formula	system	functional	remark	isotropic ¹¹⁵In hyperfine coupling [MHz]	principal ¹¹⁵In hyperfine value (smallest in size) [MHz]	principal ¹¹⁵In hyperfine value (middle in size) [MHz]	principal ¹¹⁵In hyperfine value (largest in size) [MHz]
a-InGaZnO4 (cooling rate 3 K/ps)	In atom (neighbours O at 2.09, 2.11, 2.13, 2.18 and 2.23 Å; nearest metal Zn at 2.97 Å; 2.16 Å from the defect) at an O vacancy holding one H (charge 0; as H on metal; the missing O was bonded to 3 In; nearest metals In at 2.1 Å, In at 2.1 Å, In at 2.2 Å, Zn at 2.9 Å and Ga at 3.5 Å)	LAK on r2SCAN geometries	not checked against measurements; a learned potential made the glass; it may ionize in a larger cell; the isotropic part lacks core polarization; this form is never the stable one in HSE06	840	804	805	910